Computed values

| Compound | System | Functional | Remark | Defect level (+1/0) above E_V of a-Al₂O₃ [eV] |
|---|---|---|---|---|
| an O vacancy near the interface of amorphous Al2O3 on amorphous SiO2 | 5.2 Å into the amorphous Al2O3 from interface 1 | HISS | one site in one model; a metastable level in HSE06; includes a wider rearrangement of the stack; the same calculation in HSE06 missed its lab check | 4.46 |